DFT results

According to r2SCAN+SOC, a (0 0 1) slab of ScGe in #62 (thickness t = 10.8 Å) has a surface energy of 1.71 J/m².
At the LDA level, MgTe in #36 shows a computed band gap of 2.25 eV. In the lab, MgTe (phase not stated) shows a band gap of 3.6 eV.